DFT results

short-circuited W(110)/Hf₀.₅Zr₀.₅O₂(001)/W(110) capacitor with a polar Pca2_1 film, 8 cation planes thick, ordered alloy, bcc W strained to fit the film, abrupt single-domain model, polarization counted from cubic fluorite, with 1/2 O removed and 1/2 N added for each outermost cation at its top interface by PBEsol on r2SCAN+rVV10 geometries (remark: not checked against measurements; such voltages were far off in lab checks, mostly with the wrong sign) -> built-in voltage V_bi (top minus bottom electron barrier, D = 0) -0.29 V
ferroelectric orthorhombic (Pca2_1) Hf₀.₅Zr₀.₅O₂(001) sandwiched between RuAl(110) electrodes under short-circuit conditions, 8 cation planes thick, ordered alloy, CsCl-type RuAl strained to fit the film, abrupt single-domain model, polarization counted from cubic fluorite, with 1 O removed for each outermost cation at its top interface by RPBE on r2SCAN+rVV10 geometries (remark: not checked against measurements; a band edge may be pinned at the Fermi level; such voltages were far off in lab checks, mostly with the wrong sign) -> built-in voltage V_bi (top minus bottom electron barrier, D = 0) -0.68 V
short-circuited TiN(111)/Al₀.₆₇Sc₀.₃₃N(0001)/TiN(111) capacitor with a wurtzite film and Ti-terminated electrodes, 8 cation planes thick, ordered alloy with zigzag chains of the rarer cation, rock-salt TiN strained to fit the film, abrupt single-domain model, with Al in place of all the outermost cations at its top interface by TASK on r2SCAN+rVV10 geometries (remark: not checked against measurements; the electrode is strained by up to 5.6%; such voltages were far off in lab checks, mostly with the wrong sign) -> built-in voltage V_bi (top minus bottom electron barrier, D = 0) 0.07 V
a shorted capacitor of wurtzite Al0.67Sc0.33N (0001) between Pt(111) electrodes, 8 cation planes thick, ordered alloy with zigzag chains of the rarer cation, fcc Pt strained to fit the film, abrupt single-domain model, with Mo in place of the metal of the electrode's first plane at its top interface by TASK on r2SCAN+rVV10 geometries (remark: not checked against measurements; an electrode reconstructed; such voltages were far off in lab checks, mostly with the wrong sign) -> built-in voltage V_bi (top minus bottom electron barrier, D = 0) -1.00 V
a shorted capacitor of polar (Pca21) Hf0.5Zr0.5O2 (001) between Ti-ended TiN(111) electrodes, 8 cation planes thick, ordered alloy, rock-salt TiN strained to fit the film, abrupt single-domain model, polarization counted from cubic fluorite, with 1/2 O added and 1/2 H added for each outermost cation at its top interface by LDA on r2SCAN+rVV10 geometries (remark: not checked against measurements; such voltages were far off in lab checks, mostly with the wrong sign) -> built-in voltage V_bi (top minus bottom electron barrier, D = 0) 0.26 V
short-circuited Ru(0001)/ZrO₂(111)/Ru(0001) capacitor with a polar Pca2_1 film, 6 cation planes thick, hcp Ru strained to fit the film, abrupt single-domain model, polarization counted from cubic fluorite, with 1/2 O removed and 1/2 N added for each outermost cation at its top interface by LDA on r2SCAN+rVV10 geometries (remark: not checked against measurements; such voltages were far off in lab checks, mostly with the wrong sign) -> built-in voltage V_bi (top minus bottom electron barrier, D = 0) -0.18 V
tetragonal P4mm KNbO₃(001) slab between two Ru-terminated RuAl(001) contacts held at the same potential, 16 cation planes, NbO₂/KO terminated (bottom/top), CsCl-type RuAl electrodes strained to the film, abrupt monodomain model by TASK on r2SCAN+rVV10 geometries (remark: not checked against measurements; the electrode is strained by up to 5.8%; sensitive to the k-mesh; carriers spilled into the film in r2SCAN+rVV10, so barriers and fields reflect a pinned band edge, not the interface; such voltages were far off in lab checks, mostly with the wrong sign) -> built-in voltage V_bi (top minus bottom electron barrier, D = 0) -0.24 V
a shorted capacitor of polar (Pca21) Hf0.5Zr0.5O2 (111) between Pt(111) electrodes, 6 cation planes thick, ordered alloy, fcc Pt strained to fit the film, abrupt single-domain model, polarization counted from cubic fluorite, with 1/2 O removed and 1/2 N added for each outermost cation at its top interface by RPBE on r2SCAN+rVV10 geometries (remark: not checked against measurements; an electrode reconstructed; such voltages were far off in lab checks, mostly with the wrong sign) -> built-in voltage V_bi (top minus bottom electron barrier, D = 0) -0.20 V
a shorted capacitor of polar (Pca21) ZrO2 (001) between Mo(110) electrodes, 8 cation planes thick, bcc Mo strained to fit the film, abrupt single-domain model, polarization counted from cubic fluorite, with 1 O added for each outermost cation at its top interface by RPBE on r2SCAN+rVV10 geometries (remark: not checked against measurements; such voltages were far off in lab checks, mostly with the wrong sign) -> built-in voltage V_bi (top minus bottom electron barrier, D = 0) 0.14 V
short-circuited W(110)/ZrO₂(001)/W(110) capacitor with a polar Pca2_1 film, 8 cation planes thick, bcc W strained to fit the film, abrupt single-domain model, polarization counted from cubic fluorite, with 1/2 F added for each outermost cation at its top interface by LDA on r2SCAN+rVV10 geometries (remark: not checked against measurements; such voltages were far off in lab checks, mostly with the wrong sign) -> built-in voltage V_bi (top minus bottom electron barrier, D = 0) -0.17 V
short-circuited Ru(0001)/HfO₂(111)/Ru(0001) capacitor with a polar Pca2_1 film, 6 cation planes thick, hcp Ru strained to fit the film, abrupt single-domain model, polarization counted from cubic fluorite, with 1 O added for each outermost cation at its top interface by RPBE on r2SCAN+rVV10 geometries (remark: not checked against measurements; such voltages were far off in lab checks, mostly with the wrong sign) -> built-in voltage V_bi (top minus bottom electron barrier, D = 0) 0.66 V
short-circuited Ru(0001)/Hf₀.₅Zr₀.₅O₂(111)/Ru(0001) capacitor with a polar Pca2_1 film, 6 cation planes thick, ordered alloy, hcp Ru strained to fit the film, abrupt single-domain model, polarization counted from cubic fluorite, with Zr in place of all the outermost cations at its top interface by RPBE on r2SCAN+rVV10 geometries (remark: not checked against measurements; such voltages were far off in lab checks, mostly with the wrong sign) -> built-in voltage V_bi (top minus bottom electron barrier, D = 0) 0.04 V
wurtzite-phase Al₀.₆₇Sc₀.₃₃N(0001) layer between two molybdenum (110) contacts held at the same potential, 8 cation planes thick, ordered alloy with zigzag chains of the rarer cation, bcc Mo strained to fit the film, abrupt single-domain model, with Hf in place of all the outermost cations at its top interface by TASK on r2SCAN+rVV10 geometries (remark: not checked against measurements; such voltages were far off in lab checks, mostly with the wrong sign) -> built-in voltage V_bi (top minus bottom electron barrier, D = 0) -0.18 V
WZ AlN(0001) between (0001)-oriented ruthenium plates with no voltage across them, 8 cation planes thick, hcp Ru strained to fit the film, abrupt single-domain model, with 1/3 H added for each outermost cation at its top interface by r2SCAN+rVV10 (remark: not checked against measurements; sensitive to the k-mesh; such voltages were far off in lab checks, mostly with the wrong sign) -> built-in voltage V_bi (top minus bottom electron barrier, D = 0) 0.00 V